DFT results

anatase TiO2 with 1 Mg for Ti and 2 interstitial H in 8 formula units, lowest arrangement found, stress-free, space group P1, the ideal anatase cell's axes a ≤ b by PBEsol on r²SCAN+rVV10 geometries (remark: not checked against measurements) -> mean Born effective charge Z*$_{aa}$ of O -3.00 e, bb component of the Born effective charge tensor averaged over O sites -2.99 e, average c-axis Born charge of oxygen -2.45 e, mean Born effective charge Z*$_{aa}$ of H 0.81 e, bb component of the Born effective charge tensor averaged over H sites 0.79 e, average c-axis Born charge of hydrogen 0.42 e
(La, Sc) co-substituted perovskite SrTiO$_{3}$ (2 La on Sr sites and 2 Sc on Ti sites per 8 formula units), single SQS, fully relaxed, space group Cc, pseudocubic a ≤ b ≤ c by PBEsol on r²SCAN+rVV10 geometries (remark: not checked against measurements) -> mean Born effective charge Z*$_{aa}$ of O -2.97 e, bb component of the Born effective charge tensor averaged over O sites -2.97 e, average c-axis Born charge of oxygen -2.96 e
TiO$_{2}$ in the rutile structure with Hf occupying 1 of the Ti sites in 8 formula units, stress-free, space group C2/m, the ideal rutile cell's axes a ≤ b by PBEsol on r²SCAN+rVV10 geometries (remark: not checked against measurements) -> mean Born effective charge Z*$_{aa}$ of O -3.00 e, bb component of the Born effective charge tensor averaged over O sites -3.00 e, average c-axis Born charge of oxygen -3.67 e
perovskite-type LaAlO$_{3}$, coherently strained (001) film, biaxial ε$_{∥}$ = -3%, I4/mcm symmetry, referred to pseudocubic axes with b ≥ a by PBEsol on r²SCAN+rVV10 geometries (remark: not checked against measurements) -> mean Born effective charge Z*$_{aa}$ of O -2.42 e, bb component of the Born effective charge tensor averaged over O sites -2.42 e, average c-axis Born charge of oxygen -2.53 e
rock-salt-structured MgO with Mg-site Be substitution (2 in 16 f.u.), one quasi-random cell, (001) film clamped to the lattice of NbN, space group P1, pseudocubic axes a ≤ b by PBEsol on r²SCAN+rVV10 geometries (remark: not checked against measurements) -> mean Born effective charge Z*$_{aa}$ of O -1.99 e, bb component of the Born effective charge tensor averaged over O sites -1.98 e, average c-axis Born charge of oxygen -1.93 e
(Y, F) co-doped anatase TiO$_{2}$ (1 Y_Ti + 1 F_O in 8 f.u.), energetically most favorable arrangement found, no external stress, Cm space group, axes of the anatase parent cell with a ≤ b by PBEsol on r²SCAN+rVV10 geometries (remark: not checked against measurements; functionals give different space groups) -> mean Born effective charge Z*$_{aa}$ of O -2.83 e, bb component of the Born effective charge tensor averaged over O sites -3.24 e, average c-axis Born charge of oxygen -2.81 e, mean Born effective charge Z*$_{aa}$ of F -3.53 e, bb component of the Born effective charge tensor averaged over F sites -0.87 e, average c-axis Born charge of fluorine -0.88 e
rutile TiO$_{2}$ supercell (16 formula units) containing 1 oxygen vacancy and 2 Al substituting for Ti, lowest arrangement found, (100) film at -2% biaxial strain, space group Cm, the ideal rutile cell's axes by PBEsol on r²SCAN+rVV10 geometries (remark: not checked against measurements; the rutile cell can't hold a distortion that may lower it) -> mean Born effective charge Z*$_{aa}$ of O -2.78 e, bb component of the Born effective charge tensor averaged over O sites -2.63 e, average c-axis Born charge of oxygen -3.43 e
perovskite-type SrTiO$_{3}$, (001) film at 0% biaxial strain, space group Cc, pseudocubic axes a ≤ b by PBEsol on r²SCAN+rVV10 geometries (remark: not checked against measurements; its symmetry isn't settled) -> mean Born effective charge Z*$_{aa}$ of O -3.22 e, bb component of the Born effective charge tensor averaged over O sites -3.22 e, average c-axis Born charge of oxygen -3.23 e
TiO$_{2}$ in the rutile structure with Zr occupying 4 of the Ti sites in 8 formula units, one SQS supercell relaxed to zero stress, Cm symmetry, parent rutile axes, a ≤ b by PBEsol on r²SCAN+rVV10 geometries (remark: not checked against measurements; its symmetry isn't settled) -> mean Born effective charge Z*$_{aa}$ of O -2.88 e, bb component of the Born effective charge tensor averaged over O sites -2.88 e, average c-axis Born charge of oxygen -3.44 e
Ruddlesden-Popper phase Ba$_{2}$ZrO$_{4}$, -2% biaxially strained (001) film, I4/mmm structure, axes as in the high-symmetry RP parent cell, a ≤ b by PBEsol on r²SCAN+rVV10 geometries (remark: not checked against measurements) -> mean Born effective charge Z*$_{aa}$ of O -2.82 e, bb component of the Born effective charge tensor averaged over O sites -2.82 e, average c-axis Born charge of oxygen -2.72 e
perovskite (SrHfO$_{3}$)_8 cell with 2 H inserted interstitially and 1 of the Sr sites left empty, lowest-energy ordering sampled, stress-free Pm structure, pseudocubic axes labeled so that a ≤ b ≤ c by PBEsol on r²SCAN+rVV10 geometries (remark: not checked against measurements) -> mean Born effective charge Z*$_{aa}$ of O -2.67 e, bb component of the Born effective charge tensor averaged over O sites -2.69 e, average c-axis Born charge of oxygen -2.55 e, mean Born effective charge Z*$_{aa}$ of H 0.42 e, bb component of the Born effective charge tensor averaged over H sites 0.37 e, average c-axis Born charge of hydrogen 0.44 e
rutile TiO2 with 1 Ge for Ti in 8 formula units, (101) film clamped to the lattice of SnO2, space group P1, the ideal rutile cell's axes by PBEsol on r²SCAN+rVV10 geometries (remark: not checked against measurements) -> mean Born effective charge Z*$_{aa}$ of O -2.54 e, bb component of the Born effective charge tensor averaged over O sites -2.56 e, average c-axis Born charge of oxygen -3.41 e
TiO$_{2}$ in the rutile structure with Sn occupying 1 of the Ti sites in 8 formula units, (110) film at +2% biaxial strain, space group Cm, the ideal rutile cell's axes a ≤ b by PBEsol on r²SCAN+rVV10 geometries (remark: not checked against measurements) -> mean Born effective charge Z*$_{aa}$ of O -2.80 e, bb component of the Born effective charge tensor averaged over O sites -2.80 e, average c-axis Born charge of oxygen -3.42 e
rutile (TiO$_{2}$)_8 cell with Mg occupying 1 of the Ti sites and 1 of the interstitial sites, lowest-energy configuration found, relaxed to zero stress, space group P1, parent rutile axes with a ≤ b by PBEsol on r²SCAN+rVV10 geometries (remark: not checked against measurements) -> mean Born effective charge Z*$_{aa}$ of O -2.48 e, bb component of the Born effective charge tensor averaged over O sites -2.42 e, average c-axis Born charge of oxygen -3.06 e
(110)-oriented TiO$_{2}$/ZrO$_{2}$ superlattice in the rutile structure, space group Pm, stress-free 3/1 cation-layer sequence, a ≤ b along the ideal rutile cell axes by PBEsol on r²SCAN+rVV10 geometries (remark: not checked against measurements; the rutile cell can't hold a distortion that may lower it; functionals give different space groups) -> mean Born effective charge Z*$_{aa}$ of O -2.80 e, bb component of the Born effective charge tensor averaged over O sites -2.80 e, average c-axis Born charge of oxygen -3.46 e
TiO$_{2}$ in the rutile structure with Sn occupying 1 of the Ti sites in 8 formula units, (101) thin film with in-plane lattice fixed to that of IrO$_{2}$, P-1 structure, axes as in undistorted rutile by PBEsol on r²SCAN+rVV10 geometries (remark: not checked against measurements; for one orientation of the dopants) -> mean Born effective charge Z*$_{aa}$ of O -3.10 e, bb component of the Born effective charge tensor averaged over O sites -2.95 e, average c-axis Born charge of oxygen -3.56 e
perovskite-type SrTiO$_{3}$ with 1 Sr atom and 1 O atom removed from a cell of 4 formula units, most favorable arrangement found, cell and ions relaxed, space group P1, referred to pseudo-cubic axes a ≤ b ≤ c by PBEsol on r²SCAN+rVV10 geometries (remark: not checked against measurements) -> mean Born effective charge Z*$_{aa}$ of O -2.93 e, bb component of the Born effective charge tensor averaged over O sites -2.63 e, average c-axis Born charge of oxygen -2.77 e
(100)-oriented TiO$_{2}$/ZrO$_{2}$ superlattice in the rutile structure, alternating 1 and 3 cation layers, zero stress, space group P2, axes of the ideal rutile cell by PBEsol on r²SCAN+rVV10 geometries (remark: not checked against measurements) -> mean Born effective charge Z*$_{aa}$ of O -2.82 e, bb component of the Born effective charge tensor averaged over O sites -2.83 e, average c-axis Born charge of oxygen -3.10 e
perovskite SrTiO$_{3}$/CaHfO$_{3}$ (111) superlattice, 3 and 1 cation planes in turn, stress-free, space group R3, pseudocubic axes a ≤ b ≤ c by PBEsol on r²SCAN+rVV10 geometries (remark: not checked against measurements) -> mean Born effective charge Z*$_{aa}$ of O -3.01 e, bb component of the Born effective charge tensor averaged over O sites -3.01 e, average c-axis Born charge of oxygen -3.01 e
(Sb, N) co-doped anatase TiO$_{2}$ (1 Sb_Ti + 1 N_O in 8 f.u.), energetically most favorable arrangement found, no external stress, Cm space group, axes of the anatase parent cell with a ≤ b by PBEsol on r²SCAN+rVV10 geometries (remark: not checked against measurements) -> mean Born effective charge Z*$_{aa}$ of O -3.16 e, bb component of the Born effective charge tensor averaged over O sites -3.00 e, average c-axis Born charge of oxygen -2.75 e, mean Born effective charge Z*$_{aa}$ of N -1.24 e, bb component of the Born effective charge tensor averaged over N sites -4.63 e, average c-axis Born charge of nitrogen -3.53 e
rutile cell of 8 TiO$_{2}$ formula units with 2 Ti replaced with Al and 2 H inserted interstitially, lowest-energy configuration found, relaxed to zero stress, space group P1, parent rutile axes with a ≤ b by PBEsol on r²SCAN+rVV10 geometries (remark: not checked against measurements) -> mean Born effective charge Z*$_{aa}$ of O -2.51 e, bb component of the Born effective charge tensor averaged over O sites -2.56 e, average c-axis Born charge of oxygen -3.01 e, mean Born effective charge Z*$_{aa}$ of H 0.84 e, bb component of the Born effective charge tensor averaged over H sites 0.60 e, average c-axis Born charge of hydrogen 0.41 e
Ge-substituted anatase TiO$_{2}$ (2 Ge on Ti sites per 8 formula units), SQS, no configurational averaging, zero stress, space group: C2/m, axes: ideal anatase cell, a ≤ b by PBEsol on r²SCAN+rVV10 geometries (remark: not checked against measurements) -> mean Born effective charge Z*$_{aa}$ of O -2.87 e, bb component of the Born effective charge tensor averaged over O sites -2.90 e, average c-axis Born charge of oxygen -2.62 e
perovskite-type SrZrO$_{3}$, (111) epitaxial film at a biaxial misfit strain of -2%, P21/c phase, pseudocubic axes chosen so that a ≤ b ≤ c by PBEsol on r²SCAN+rVV10 geometries (remark: not checked against measurements) -> mean Born effective charge Z*$_{aa}$ of O -2.80 e, bb component of the Born effective charge tensor averaged over O sites -2.81 e, average c-axis Born charge of oxygen -2.81 e
anatase TiO2 with 1 Zr for Ti in 8 formula units, (101) film at +2% biaxial strain, space group P1, the ideal anatase cell's axes by PBEsol on r²SCAN+rVV10 geometries (remark: not checked against measurements) -> mean Born effective charge Z*$_{aa}$ of O -3.28 e, bb component of the Born effective charge tensor averaged over O sites -3.05 e, average c-axis Born charge of oxygen -2.78 e